Computed values

We ran r2SCAN on ordered K0.75Rb0.25Br [Cmmm] and found that its lowest q = 0 optical phonon frequency ν_opt (minus sign if imaginary) is 38.68 cm^-1, its direction-averaged optical dielectric constant is 2.435 and its long-wavelength refractive index n∞ averaged over polarisation directions is 1.561.